Calculated properties

Formula  Space group  Case  Method  Result
cubic IrNbTaTi  F4̄3m  biaxially strained by -1.5% in the (001) plane  PET-MAD-S 1.6 (machine-learned potential)  E_strain 6.982 meV/atom; average in-plane normal stress (+ tensile, − compressive) -4.671 GPa
tetragonal Bi₂O₂Te  I4/mmm  +3% axial strain in the [001] direction  r2SCAN+D3(BJ)  average volume per atom 20.4 Å³/atom
hexagonal GaTi₆Si  P6̄m2  -  r2SCAN+SOC  average volume per atom 15.8 Å³/atom
monoclinic C₂MgN₂S₂  P2₁/c  same cell size and shape as C₂HgN₂S₂  rVV10  lowest zone-centre optic mode frequency (negative when imaginary) -49.15 cm⁻¹
trigonal NbWC  P3̄m1  -  DFT (PBEsol)  theoretical E_gap 0.00 eV
Ga2Te2S3  C2/m  -  r2SCAN+D3(BJ)  highest Gamma-point phonon wavenumber of the calculated cell 335.4 cm⁻¹
cubic Au₄PdYb  F4̄3m  -  r2SCAN meta-GGA  average volume per atom 19.1 Å³/atom
Ca2Os2Ge2C  C2/m  +3.6% shear strain between [010] and [001]  DFT-LDA  theoretical E_gap 0.00 eV